* ordered Cs0.9375Na0.0625Au (Fm-3m, No. 225): HSE06 theoretical band gap with spin-orbit coupling 0.62 eV
* GaTi4SbO12 (P21212): r2SCANh theoretical band gap with spin-orbit coupling 3.82 eV, density 5.18 g/cm³, energy above competing phases 14 meV/atom
* InHg6AgSi4O4F24 (P1, No. 1): HSE06 theoretical band gap with spin-orbit coupling 1.67 eV
* ordered Hf0.875Zr0.125O2 (P1, No. 1): PBE0 theoretical band gap with spin-orbit coupling 6.67 eV, density 9.90 g/cm³, energy above competing phases 23 meV/atom
* Fe5Cu2Ag2NaSe10 (I-4, No. 82): HSE06 theoretical band gap with spin-orbit coupling 1.55 eV
* W9Hg2O27 (Cmc2_1, No. 36): HSE06 theoretical band gap with spin-orbit coupling 0.85 eV, density 7.56 g/cm³, energy above competing phases 33 meV/atom
* AlGaMg6Li6P8 (F-43m, No. 216): r2SCANh theoretical band gap with spin-orbit coupling 2.54 eV, density 2.16 g/cm³, energy above competing phases 18 meV/atom
* BaAg6K4F24 (I4, No. 79): HSE06 theoretical band gap with spin-orbit coupling 1.42 eV